Relaxed structures from a DFT study of Ga on In's site next to Zr on In's site in In2O3 (Ia-3); on the In site with 6 O at 2.18 Å and the In site with 6 O at 2.13 to 2.23 Å

They can include metastable forms, forms that only their symmetry keeps from distorting, and reference structures, such as a clean host or a free molecule. Many lattices were held, and may come from another functional. Learned potentials proposed many of the starting structures, and made any amorphous part.

A supercell with the defect (1 Ga, 62 In, 96 O and 1 Zr atoms, charge +1), relaxed in r2SCAN:
160
Lattice="0 -10.157 -10.157 0 -10.157 10.157 -10.157 0 10.157" pbc="T T T"
In -2.161 -10.167 -7.646
O -0.965 -11.579 -6.473
O -1.42 -8.816 -6.078
In -2.54 -12.356 -5.093
In 0.001 -10.155 -5.084
O -1.429 -13.895 -4.122
O -3.653 -8.818 -4.115
O -4.11 -11.587 -3.743
O -1.345 -11.126 -3.678
O -0.971 -6.51 -3.741
In -0.004 -12.698 -2.886
In -2.206 -5.101 -2.562
In -2.199 -15.244 -2.539
In -2.881 -10.158 -2.544
In -0.022 -17.811 -2.161
In -5.088 -12.695 -2.199
O -3.739 -14.268 -1.424
O -6.449 -11.118 -1.429
O -1.341 -9.18 -1.428
O -0.97 -13.824 -1.349
O -4.107 -8.731 -1.342
O -1.031 -3.606 -1.285
O -1.427 -16.608 -0.963
O -3.669 -11.497 -0.971
O -1.425 -6.394 -0.968
In -5.076 -15.235 0
In -0.002 -15.239 -0.003
In -2.543 -13.038 -0.003
In -7.655 -12.316 -0.029
In -5.085 -10.156 -0.002
In 0.001 -10.155 0
In -2.54 -7.956 -0.002
Zr -2.52 -2.868 -0.007
O -1.384 -1.336 0.815
O -3.642 -16.595 0.968
O -1.426 -11.495 0.965
O -6.496 -8.807 0.964
O -3.649 -6.388 0.967
O -0.863 -19.009 1.289
O -4.114 -13.81 1.343
O -6.088 -11.577 1.339
O -8.892 -11.025 1.326
O -0.968 -8.725 1.339
O -4.03 -3.583 1.273
O -1.342 -14.265 1.417
O -3.737 -9.178 1.422
O -6.418 -6.04 1.422
O -1.36 -4.06 1.415
In -0.002 -12.696 2.197
In -5.081 -7.616 2.2
In -2.878 -15.236 2.537
In -2.199 -10.156 2.54
In -7.299 -10.148 2.517
In -2.868 -5.091 2.553
In -5.087 -12.69 2.876
In -10.145 -7.64 2.861
In -5.077 -2.53 2.882
O -1.334 -16.212 3.647
O -6.411 -4.1 3.64
O -3.722 -0.969 3.64
O -4.107 -16.658 3.737
O -6.418 -14.264 3.654
O -9.187 -13.804 3.723
O -0.971 -11.584 3.738
O -3.742 -11.125 3.661
O -8.811 -9.197 3.661
O -6.051 -8.733 3.733
O -4.104 -6.504 3.735
O -1.331 -6.046 3.652
O -3.652 -13.893 4.113
O -6.512 -11.492 4.101
O -1.42 -8.816 4.11
O -8.731 -6.423 4.107
O -3.656 -3.739 4.072
In -2.538 -17.44 5.064
In -10.153 -15.24 5.083
In -5.081 -15.238 5.074
In -7.62 -13.037 5.074
In -2.543 -12.357 5.081
In -5.081 -10.155 5.079
In -7.614 -7.96 5.079
In -2.534 -7.279 5.084
In -10.154 -5.08 5.08
In -5.084 -5.081 5.073
In -7.622 -2.874 5.086
In -5.079 -0.001 5.08
O -6.503 -16.579 6.046
O -8.739 -11.501 6.045
O -1.423 -13.892 6.084
O -3.647 -8.819 6.055
O -6.503 -6.419 6.051
O -6.055 -13.819 6.418
O -9.188 -8.735 6.419
O -0.97 -6.514 6.434
O -6.05 -3.655 6.412
O -6.433 -19.35 6.513
O -3.746 -16.21 6.503
O -8.818 -14.27 6.502
O -4.104 -11.573 6.454
O -1.35 -11.123 6.492
O -6.415 -9.19 6.508
O -3.74 -6.046 6.496
O -8.831 -4.096 6.528
In -5.084 -17.784 7.272
In -0.008 -12.669 7.292
In -5.072 -7.621 7.279
In -7.286 -15.253 7.614
In -7.959 -10.158 7.616
In -2.859 -10.152 7.627
In -7.273 -5.075 7.619
In -5.105 -12.697 7.945
In -10.152 -7.62 7.957
O -8.817 -16.235 8.736
O -3.707 -14.233 8.742
O -6.406 -11.126 8.738
O -8.82 -6.039 8.737
O -6.056 -16.671 8.816
O -9.184 -11.581 8.812
O -1.289 -9.299 8.824
O -4.081 -8.754 8.814
O -6.043 -6.506 8.817
O -9.3 -1.342 8.865
O -6.49 -13.899 9.19
O -3.625 -11.532 9.245
O -8.727 -8.812 9.19
O -6.516 -3.725 9.188
O -8.822 -19.028 9.289
Ga -10.144 -20.299 10.146
In -5.091 -15.251 10.145
In -7.642 -17.453 10.166
In -7.62 -12.356 10.161
In -5.083 -10.145 10.16
In -2.501 -8.001 10.178
In -7.61 -7.275 10.158
In -10.143 -5.091 10.168
O -8.734 -13.895 11.124
O -6.491 -8.814 11.13
O -8.745 -3.713 11.113
O -9.195 -16.654 11.503
O -6.038 -11.585 11.497
O -9.186 -6.493 11.506
O -8.811 -11.123 11.582
O -3.709 -9.202 11.579
O -6.42 -6.046 11.579
In -10.11 -2.499 12.328
In -5.069 -7.617 12.355
In -7.962 -15.233 12.7
In -7.273 -10.156 12.702
In -7.955 -5.077 12.701
In -10.151 -7.623 13.044
O -8.811 -9.19 13.825
O -9.186 -13.808 13.903
O -6.041 -8.734 13.894
O -6.502 -11.496 14.27
O -8.731 -6.421 14.27
In -10.156 -10.158 15.237
In -7.618 -7.964 15.244
O -8.735 -11.495 16.231
O -9.197 -8.731 16.602
In -7.999 -10.135 17.806
